Hf₂Ti₆C₅ (R3̄m, No. 166); revTPSS (remark: doubtful: it includes the strain energy of another functional's geometry); alloy formation enthalpy from the R3̄m parent compounds Hf₈C₅ and Ti₈C₅: 13.74 meV/atom